Computed values

La2SiO5 [C2/c], +3% equibiaxial strain in (001); HSE12s; electron effective mass 0.66 m₀
Li2Co5Fe [I4/mmm], -0.8% [100] uniaxial strain; PBEsol; net magnetization 1.25 μB/atom
CaSrNaKCl6 [R3]; rMS-RPBEl; computed E_gap 6.43 eV
NiCoFe5Mn [Immm]; MEAM (force field); lowest optical-branch frequency at the BZ center (negative for an imaginary mode) 64.47 1/cm
C7H8O2Te [P-1], +1.5% [010] uniaxial strain; HSE06+D3; computed minimum vertical band gap 3.036 eV; energy difference ΔE with respect to the unstrained lattice 0.063 meV per atom; uniaxial stress (+ tensile, − compressive) 0.326 GPa
ordered W0.75Mo0.25O3 [Cm]; PET-OMAD-S (machine-learned potential) (remark: without LO-TO splitting); ω_max(Γ) 1020 1/cm
ordered Ag2In0.5Ga2.5 [Cm]; PET-OMat-S (machine-learned potential); Voigt–Reuss–Hill shear modulus 9.14 GPa; aggregate Young's modulus Y (VRH) 26.04 GPa; Poisson's ratio (Hill) 0.424; polycrystalline longitudinal sound velocity 3.067 km/s; polycrystalline transverse sound velocity 1.114 km/s; Debye temperature from elastic wave velocities 138.4 K
C16H10ZnN4S4 [C2], +2% equibiaxial strain in (010); r2SCAN+D3(BJ) (remark: doubtful: the result may have an error that comes from the set-up or the analysis); electron effective mass 2.71 m₀
antiperovskite Sc3InN [Pm-3m], +2.4% biaxial strain in the (111) plane; PET-OMAD-S (machine-learned potential); energy difference ΔE with respect to the unstrained lattice 14.38 meV per atom; direction-averaged in-plane stress σip (positive for tension) 5.400 GPa
LiAg2SbSe4 [I-42m]; PBEsol; average volume per atom 26.4 A^3/atom
HgAt2 [I-42d]; HISS; elastic constant C13 6.28 GPa; elastic constant C33 13.28 GPa; elastic constant C44 6.94 GPa; Poisson's ratio (Hill) 0.233; polycrystalline longitudinal sound velocity 1.266 km/s; polycrystalline transverse sound velocity 0.747 km/s
Pt3Ti2 [Cmcm], +1.6% [001] uniaxial strain; MEAM (force field); average volume per atom 15.7 A^3/atom
Cu2CoLa6Ba3 [P-31m]; mBEEF; density of electronic states g(E) within roughly 0.4 eV on either side of the Fermi level 1.571 states/eV per atom
AuCuY2Mg3 [C2], ordered C2 structure; optB88-vdW (remark: doubtful: it includes the strain energy of another functional's geometry); energy difference ΔE with respect to the Amm2 ordered configuration 3.380 meV per atom
Sn2BaO3 [C2/c]; PBEsol; electron effective mass 0.66 m₀
bcc Sn; AM05; density of electronic states g(E) within roughly 0.2 eV on either side of the Fermi level 0.587 states/eV per atom; Fermi velocity averaged over the Fermi surface 14.68 10⁵ m/s
Ag4C4N4Te3S [Pm]; r²SCAN; median energy of optical transitions 5.603 eV
CoRhIrV [Pmmm], at 8 GPa; r²SCAN; average volume per atom 12.3 A^3/atom
NbSc2Mg2 [I4/mmm]; PBEsol; ΔEf 0.03 eV atom⁻¹
K4Te3Se [Pm]; PBEsol; polycrystalline longitudinal sound velocity 2.805 km/s; polycrystalline transverse sound velocity 1.610 km/s; Debye temperature from elastic wave velocities 166.9 K
scheelite-type ZnSrF4, +1% equibiaxial strain in (100); r²SCAN; lattice constant c 11.74 Å; calculated density 4.369 g/cc; nearest-neighbor distance averaged over all atoms 2.019 Å; shortest bond length from Sr to its first coordination sphere 2.477 Å; first-shell Sr bond distance (max.) 2.526 Å; strain component in the direction normal to (100) -1.210 % [measured: unstrained ZnSrF4 (scheelite, I41/a): a = 5.44, c = 11.645 Å]
vacancy-ordered double perovskite Rb2SeBr6 [Fm-3m]; mTASK; electron effective mass 0.63 m₀
Mo3NbSe7Te [P3m1]; SevenNet-l3i5 (machine-learned potential) (remark: doubtful: it includes the strain energy of another functional's geometry); ΔEf -0.65 eV atom⁻¹
β-SnSe [Cmcm], +1% uniaxial strain along [001]; r2SCAN+rVV10; first-shell Se bond distance (max.) 3.016 Å; ⟨ε⊥⟩ -0.260 %
In8PdCe2 [P4/mmm], at 1 GPa; PBEsol; average volume per atom 23.3 A^3/atom
Pd6MnTa [P4/mmm]; r2SCAN-L; net magnetization 0.57 μB/atom
SrNa2Se2 [P-3m1], +1% equibiaxial strain in (11-20); PBEsol; directional harmonic mean hole mass ⟨1/mh*⟩⁻¹ 0.626 m₀; energy difference ΔE with respect to the unstrained lattice 0.723 meV per atom; direction-averaged in-plane stress σip (positive for tension) 0.585 GPa
Lu5Se4P [I4/mmm]; LDA (remark: doubtful: it includes the strain energy of another functional's geometry); ΔEf -1.69 eV atom⁻¹
ZrHfCa3O7 [I4mm], lattice parameters set to Ca3HfTiO7 values; GW (G₀W₀@HSE06); computed E_gap 5.62 eV
Sn3CoAgAu7 [Imm2]; PBEsol; max. atomic spin moment ms 1.044 μ_B
AgAu2Sb [P4/mmm]; PBEsol+D3(BJ); ΔEf 0.16 eV atom⁻¹
ZnHgSSe [R3m], -3% equibiaxial strain in (0001); LDA; lowest optical-branch frequency at the BZ center (negative for an imaginary mode) 28.83 1/cm